Compound; Symmetry; Method; Elastic constant C33 [GPa]; Elastic constant C44 [GPa]; Poisson's ratio (Hill); Longitudinal wave velocity of the polycrystalline aggregate [km s⁻¹]; Transverse elastic wave velocity in the polycrystal [km s⁻¹]; Debye temperature derived from elastic moduli [K]
Zr3Cu2AuAl3; P-62m; DFT (PBEsol); 205.4; 96.96; 0.272; 5.617; 3.145; 406.1
La2Pt; I4/mcm; HSEsol; 69.12; 11.27; 0.381; 2.974; 1.305; 143.3
hexagonal NbMoCN; P-6m2; DFT (PBEsol); 777.5; 265.3; 0.233; 8.649; 5.105; 768.7
tetragonal PtNiCu6; P4/mmm; DFT (PBEsol); 223.1; 94.42; 0.361; 4.885; 2.280; 336.6
tetragonal BaCaMg; P4/nmm; HSE06 hybrid DFT; 21.22; 11.21; 0.303; 3.042; 1.619; 153.6
tetragonal BaAgZnGa2; I-4m2; HSE06 hybrid DFT; 72.14; 31.41; 0.270; 3.650; 2.047; 237.8
HfRuIr6; P4/mmm; DFT (PBEsol); 541.5; 251.5; 0.247; 5.427; 3.146; 425.8
NaBaNb2O6; P4/mmm; DFT (PBEsol); 387.6; 83.77; 0.265; 7.625; 4.311; 608.1